Relaxed structures from a DFT study of SiCl4 adsorbed on Ru/Si-terminated CsCl-type RuSi(110) precovered with 16.5 Ru per nm²

They can include metastable forms and reference structures, such as a clean host or a free molecule. Learned potentials proposed many of the starting structures, and made any amorphous part.

A slab (Cl4Ru48Si33), relaxed in rev-vdW-DF2 with the first 32 atoms held:
85
Lattice="10.1525 0 0 -3.3842 9.5719 0 0 0 27.5" pbc="T T F"
Ru 0.846 1.196 6
Si 3.384 1.196 6
Ru 5.922 1.196 6
Si 8.46 1.196 6
Si 0 3.59 6
Ru 2.538 3.59 6
Si 5.076 3.59 6
Ru 7.614 3.59 6
Ru -0.846 5.982 6
Si 1.692 5.982 6
Ru 4.23 5.982 6
Si 6.768 5.982 6
Si -1.692 8.375 6
Ru 0.846 8.375 6
Si 3.384 8.375 6
Ru 5.922 8.375 6
Si 0 0 8.072
Ru 2.538 0 8.072
Si 5.076 0 8.072
Ru 7.614 0 8.072
Ru -0.846 2.393 8.072
Si 1.692 2.393 8.072
Ru 4.23 2.393 8.072
Si 6.768 2.393 8.072
Si -1.692 4.786 8.072
Ru 0.846 4.786 8.072
Si 3.384 4.786 8.072
Ru 5.922 4.786 8.072
Ru -2.538 7.179 8.072
Si 0 7.179 8.072
Ru 2.538 7.179 8.072
Si 5.076 7.179 8.072
Ru 0.88 1.172 10.124
Si 3.387 1.2 10.139
Ru 5.946 1.179 10.13
Si 8.471 1.202 10.134
Si -0.01 3.584 10.135
Ru 2.513 3.607 10.132
Si 5.074 3.586 10.139
Ru 7.581 3.614 10.124
Ru -0.809 5.956 10.114
Si 1.694 5.994 10.135
Ru 4.265 5.958 10.124
Si 6.774 5.992 10.145
Si -1.699 8.367 10.145
Ru 0.812 8.399 10.124
Si 3.382 8.363 10.134
Ru 5.885 8.402 10.113
Ru -0.845 2.392 12.1
Ru 2.539 7.178 12.1
Ru 7.613 7.18 12.073
Si 1.68 2.391 12.222
Ru 4.23 2.393 12.157
Si 6.779 2.394 12.22
Ru 0.824 4.801 12.244
Si 3.382 4.797 12.222
Si 1.694 9.561 12.22
Ru 4.251 9.557 12.237
Ru 2.541 0.003 12.261
Ru 5.92 4.782 12.26
Si 8.448 4.795 12.257
Si -0.014 7.187 12.256
Si 5.091 7.172 12.258
Si -3.373 9.56 12.258
Ru 5.85 1.246 14.123
Ru 0.739 1.304 14.148
Ru 2.607 3.54 14.123
Ru 7.726 3.471 14.146
Ru 4.092 6.046 14.148
Ru 0.994 8.309 14.147
Ru -1.04 6.119 14.157
Ru 6.109 8.243 14.164
Ru 8.37 1.002 14.52
Ru 3.331 1.117 14.496
Ru 5.133 3.666 14.495
Ru 0.089 3.783 14.525
Ru 1.538 5.833 14.526
Ru 3.537 8.525 14.52
Ru 6.582 5.713 14.703
Ru -1.5 8.64 14.704
Cl 6.786 5.691 17.185
Cl -1.42 8.452 17.186
Cl 5.454 8.694 17.913
Si 7.101 7.535 18.096
Cl 7.577 7.199 20.045

A slab (Cl4Ru48Si33), relaxed in rev-vdW-DF2 with the first 32 atoms held:
85
Lattice="10.1525 0 0 -3.3842 9.5719 0 0 0 27.5" pbc="T T F"
Ru 0.846 1.196 6
Si 3.384 1.196 6
Ru 5.922 1.196 6
Si 8.46 1.196 6
Si 0 3.59 6
Ru 2.538 3.59 6
Si 5.076 3.59 6
Ru 7.614 3.59 6
Ru -0.846 5.982 6
Si 1.692 5.982 6
Ru 4.23 5.982 6
Si 6.768 5.982 6
Si -1.692 8.375 6
Ru 0.846 8.375 6
Si 3.384 8.375 6
Ru 5.922 8.375 6
Si 0 0 8.072
Ru 2.538 0 8.072
Si 5.076 0 8.072
Ru 7.614 0 8.072
Ru -0.846 2.393 8.072
Si 1.692 2.393 8.072
Ru 4.23 2.393 8.072
Si 6.768 2.393 8.072
Si -1.692 4.786 8.072
Ru 0.846 4.786 8.072
Si 3.384 4.786 8.072
Ru 5.922 4.786 8.072
Ru -2.538 7.179 8.072
Si 0 7.179 8.072
Ru 2.538 7.179 8.072
Si 5.076 7.179 8.072
Ru 0.813 1.222 10.126
Si 3.381 1.187 10.136
Ru 5.881 1.225 10.117
Si 8.451 1.191 10.133
Si 0.003 3.6 10.136
Ru 2.572 3.566 10.127
Si 5.087 3.596 10.134
Ru 7.654 3.561 10.118
Ru -0.879 6.006 10.128
Si 1.689 5.98 10.142
Ru 4.192 6.008 10.121
Si 6.766 5.98 10.144
Si -1.689 8.379 10.141
Ru 0.88 8.35 10.128
Si 3.387 8.378 10.143
Ru 5.96 8.351 10.119
Ru 7.617 0.016 12.074
Ru 0.854 4.803 12.112
Ru 5.917 4.771 12.078
Ru -0.852 9.556 12.109
Si 10.15 0.005 12.236
Si 1.692 2.393 12.206
Si 3.387 4.78 12.237
Si 8.448 4.793 12.23
Si 5.079 7.182 12.229
Si 1.7 9.561 12.233
Ru -0.849 2.409 12.258
Ru 4.235 2.375 12.258
Si 6.767 2.392 12.268
Si 0.001 7.179 12.252
Ru 2.554 7.186 12.274
Ru 7.598 7.173 12.269
Ru 0.986 1.145 14.129
Ru 2.403 3.641 14.131
Ru -0.756 5.892 14.147
Ru 4.374 5.873 14.123
Ru 5.768 8.493 14.128
Ru 6.07 1.044 14.157
Ru 7.469 3.727 14.156
Ru 0.736 8.466 14.152
Ru 8.571 1.373 14.535
Ru 4.972 3.415 14.531
Ru 1.762 6.07 14.513
Ru -1.776 8.288 14.515
Ru 3.529 1.372 14.557
Ru -0.141 3.419 14.555
Ru 6.915 6.265 14.704
Ru 3.233 8.1 14.706
Cl 6.383 6.01 17.18
Cl 3.585 8.002 17.221
Cl 6.655 9.341 17.695
Si 5.496 7.711 18.001
Cl 5.268 7.333 19.987

A slab (Cl4Ru48Si33), relaxed in rev-vdW-DF2 with the first 32 atoms held:
85
Lattice="10.1525 0 0 -3.3842 9.5719 0 0 0 27.5" pbc="T T F"
Ru 0.846 1.196 6
Si 3.384 1.196 6
Ru 5.922 1.196 6
Si 8.46 1.196 6
Si 0 3.59 6
Ru 2.538 3.59 6
Si 5.076 3.59 6
Ru 7.614 3.59 6
Ru -0.846 5.982 6
Si 1.692 5.982 6
Ru 4.23 5.982 6
Si 6.768 5.982 6
Si -1.692 8.375 6
Ru 0.846 8.375 6
Si 3.384 8.375 6
Ru 5.922 8.375 6
Si 0 0 8.072
Ru 2.538 0 8.072
Si 5.076 0 8.072
Ru 7.614 0 8.072
Ru -0.846 2.393 8.072
Si 1.692 2.393 8.072
Ru 4.23 2.393 8.072
Si 6.768 2.393 8.072
Si -1.692 4.786 8.072
Ru 0.846 4.786 8.072
Si 3.384 4.786 8.072
Ru 5.922 4.786 8.072
Ru -2.538 7.179 8.072
Si 0 7.179 8.072
Ru 2.538 7.179 8.072
Si 5.076 7.179 8.072
Ru 0.81 1.222 10.126
Si 3.379 1.19 10.137
Ru 5.884 1.223 10.123
Si 8.46 1.197 10.149
Si 0 3.589 10.149
Ru 2.577 3.563 10.123
Si 5.082 3.595 10.136
Ru 7.652 3.563 10.126
Ru -0.884 6.01 10.123
Si 1.683 5.97 10.134
Ru 4.189 6.012 10.124
Si 6.765 5.976 10.136
Ru 0.886 8.347 10.127
Ru 5.96 8.348 10.123
Si -1.688 8.382 10.137
Si 3.393 8.387 10.134
Ru 2.535 0.002 12.093
Ru 0.847 4.789 12.089
Ru 5.925 4.784 12.087
Ru 4.228 9.57 12.09
Si 5.076 0.001 12.225
Si 10.146 0.008 12.237
Si 1.683 2.397 12.237
Si 6.782 2.395 12.245
Si 3.386 4.786 12.227
Si 8.463 4.772 12.244
Si -0.001 7.179 12.226
Si 5.076 7.177 12.226
Ru 4.231 2.392 12.262
Ru 9.304 2.395 12.295
Ru -2.537 7.178 12.262
Ru 2.54 7.178 12.274
Ru 0.962 1.115 14.14
Ru 6.054 1.089 14.132
Ru 2.41 3.695 14.13
Ru -0.701 5.892 14.133
Ru 4.377 5.879 14.139
Ru 0.703 8.477 14.136
Ru 5.78 8.459 14.13
Ru 7.475 3.688 14.155
Ru 3.501 1.368 14.549
Ru 4.949 3.409 14.55
Ru -1.814 8.208 14.548
Ru 1.817 6.16 14.553
Ru 6.897 6.163 14.55
Ru 3.258 8.197 14.554
Ru 8.564 1.35 14.669
Ru -0.112 3.437 14.672
Cl 8.511 0.902 17.155
Cl 0.289 3.643 17.156
Cl 7.143 3.915 17.807
Si 8.784 2.759 18.036
Cl 9.206 2.461 20.002

A slab (Cl4Ru48Si33), relaxed in rev-vdW-DF2 with the first 32 atoms held:
85
Lattice="10.1525 0 0 -3.3842 9.5719 0 0 0 27.5" pbc="T T F"
Ru 0.846 1.196 6
Si 3.384 1.196 6
Ru 5.922 1.196 6
Si 8.46 1.196 6
Si 0 3.59 6
Ru 2.538 3.59 6
Si 5.076 3.59 6
Ru 7.614 3.59 6
Ru -0.846 5.982 6
Si 1.692 5.982 6
Ru 4.23 5.982 6
Si 6.768 5.982 6
Si -1.692 8.375 6
Ru 0.846 8.375 6
Si 3.384 8.375 6
Ru 5.922 8.375 6
Si 0 0 8.072
Ru 2.538 0 8.072
Si 5.076 0 8.072
Ru 7.614 0 8.072
Ru -0.846 2.393 8.072
Si 1.692 2.393 8.072
Ru 4.23 2.393 8.072
Si 6.768 2.393 8.072
Si -1.692 4.786 8.072
Ru 0.846 4.786 8.072
Si 3.384 4.786 8.072
Ru 5.922 4.786 8.072
Ru -2.538 7.179 8.072
Si 0 7.179 8.072
Ru 2.538 7.179 8.072
Si 5.076 7.179 8.072
Ru 0.88 1.173 10.124
Si 3.391 1.205 10.144
Ru 5.96 1.17 10.113
Si 8.463 1.208 10.135
Si -0.002 3.579 10.136
Ru 2.5 3.616 10.114
Si 5.071 3.58 10.143
Ru 7.58 3.614 10.123
Ru -0.821 5.965 10.131
Si 1.702 5.988 10.136
Ru 4.263 5.958 10.123
Si 6.771 5.986 10.138
Si -1.695 8.372 10.139
Ru 0.812 8.4 10.124
Si 3.373 8.369 10.134
Ru 5.898 8.393 10.13
Ru 4.232 2.392 12.072
Ru 9.305 2.393 12.1
Ru 2.537 7.179 12.101
Si -0.002 0.01 12.221
Ru 7.593 0.014 12.239
Ru 0.867 4.769 12.244
Si 8.462 4.774 12.222
Ru -2.538 7.178 12.154
Si 0.011 7.18 12.223
Si 5.065 7.177 12.22
Si 5.064 0.011 12.257
Si 1.705 2.384 12.255
Si 6.754 2.401 12.259
Si 3.396 4.776 12.256
Ru 5.924 4.789 12.259
Ru -0.848 9.57 12.262
Ru 0.699 1.264 14.147
Ru -0.918 6.031 14.123
Ru 4.119 6.098 14.146
Ru 0.953 8.267 14.149
Ru 5.996 8.321 14.123
Ru 5.736 1.326 14.161
Ru 2.729 3.453 14.154
Ru 7.754 3.524 14.15
Ru 8.309 1.045 14.52
Ru 0.155 3.741 14.53
Ru 1.603 5.789 14.525
Ru 6.711 5.901 14.497
Ru -1.637 8.455 14.496
Ru 3.477 8.569 14.522
Ru 3.194 0.934 14.703
Ru 5.259 3.853 14.7
Cl 3.105 1.106 17.182
Cl 5.048 3.867 17.182
Cl 6.379 0.868 17.928
Si 4.73 2.026 18.098
Cl 4.241 2.365 20.044

A slab (Cl4Ru48Si33), relaxed in rev-vdW-DF2 with the first 32 atoms held:
85
Lattice="10.1525 0 0 -3.3842 9.5719 0 0 0 27.5" pbc="T T F"
Ru 0.846 1.196 6
Si 3.384 1.196 6
Ru 5.922 1.196 6
Si 8.46 1.196 6
Si 0 3.59 6
Ru 2.538 3.59 6
Si 5.076 3.59 6
Ru 7.614 3.59 6
Ru -0.846 5.982 6
Si 1.692 5.982 6
Ru 4.23 5.982 6
Si 6.768 5.982 6
Si -1.692 8.375 6
Ru 0.846 8.375 6
Si 3.384 8.375 6
Ru 5.922 8.375 6
Si 0 0 8.072
Ru 2.538 0 8.072
Si 5.076 0 8.072
Ru 7.614 0 8.072
Ru -0.846 2.393 8.072
Si 1.692 2.393 8.072
Ru 4.23 2.393 8.072
Si 6.768 2.393 8.072
Si -1.692 4.786 8.072
Ru 0.846 4.786 8.072
Si 3.384 4.786 8.072
Ru 5.922 4.786 8.072
Ru -2.538 7.179 8.072
Si 0 7.179 8.072
Ru 2.538 7.179 8.072
Si 5.076 7.179 8.072
Ru 0.88 1.173 10.124
Si 3.391 1.205 10.144
Ru 5.96 1.17 10.113
Si 8.462 1.209 10.134
Si -0.002 3.579 10.135
Ru 2.501 3.616 10.114
Si 5.07 3.58 10.144
Ru 7.58 3.614 10.124
Ru -0.821 5.965 10.132
Si 1.702 5.988 10.135
Ru 4.263 5.958 10.124
Si 6.771 5.986 10.139
Si -1.695 8.371 10.139
Ru 0.812 8.4 10.124
Si 3.373 8.37 10.134
Ru 5.898 8.393 10.13
Ru -0.847 2.394 12.1
Ru 4.232 2.392 12.073
Ru 2.537 7.179 12.1
Si -0.002 0.01 12.22
Ru 7.593 0.015 12.238
Ru 0.868 4.771 12.245
Si 8.462 4.774 12.222
Ru -2.538 7.178 12.156
Si 0.011 7.181 12.222
Si 5.065 7.177 12.22
Si 5.065 0.012 12.258
Si 1.705 2.385 12.256
Si 6.754 2.4 12.258
Si 3.397 4.776 12.256
Ru 5.924 4.789 12.26
Ru -0.849 9.569 12.261
Ru 0.698 1.263 14.146
Ru 7.753 3.525 14.149
Ru -0.916 6.031 14.123
Ru 4.119 6.101 14.146
Ru 0.953 8.267 14.148
Ru 5.994 8.324 14.123
Ru 5.736 1.327 14.163
Ru 2.731 3.452 14.156
Ru 8.308 1.047 14.52
Ru 0.154 3.74 14.526
Ru 1.603 5.789 14.525
Ru 6.711 5.904 14.496
Ru -1.639 8.453 14.495
Ru 3.475 8.571 14.521
Ru 3.192 0.93 14.704
Ru 5.26 3.857 14.702
Cl 3.108 1.115 17.186
Cl 5.046 3.88 17.184
Cl 6.383 0.88 17.92
Si 4.735 2.036 18.097
Cl 4.253 2.373 20.045
